First-principles data

When Mo interstitial in a-GeS2 (in charge state +3, EF = (E_VBM + E_CBM)/2, averaged over the most favourable site per cell) is calculated with DFT (r2SCAN) (remark: not checked against measurements; a learned potential made the glass; the guest binds to a flaw of the glass in some cells), the dissolution energy relative to bulk Mo is 2.29 eV and the E_sol (ref. free Mo atom) is -3.33 eV.
We ran RPBE//rev-vdW-DF2 on the surface step SiHOC(CH3)(CHC(CH3)(O))* → SiOC(CH3)(CHC(CH3)(O))* + H* on the Rh(100) surface (remark: not checked against measurements) and found that its ΔrE for separately adsorbed species is -0.64 eV.
We ran HSE06 at r²SCAN's lattice on a defect pair of an Y substitutional on Al and a B substitutional on Al in wurtzite AlN [P63mc, hexagonal] (charge 0, Cs symmetry, local vibrational mode: the 2nd highest of 3) (remark: may lie within the host's longitudinal optical band) and found that its harmonic vibrational frequency is 965 cm⁻¹.
We ran r²SCAN on r²SCAN+rVV10 geometries on a free-standing (001) film of 6 cation layers cut from monoclinic (P21/c) ZrO2 (2×1 cell, bare, doped with 1 Al for Zr and 1 interstitial H per 54 Å² cell, dopants in the middle layers) (remark: not checked against measurements) and found that its E_sol (from α-Al2O3 and H2O, releasing m-ZrO2) is 0.802 eV per Al and its vacuum-level step change abs(ΔE_vac(doped) − ΔE_vac(undoped)) is 0.07 eV.